Calculated properties

## cubic double perovskite Sr2AlTaO6, +0.5% (110) biaxial strain
r²SCAN results
calculated smallest direct gap: 4.064 eV

## Pt6PbAl [P4/mmm]
DFT-LDA results
density of states within about 0.2 eV of the Fermi level: 0.542 states/eV per atom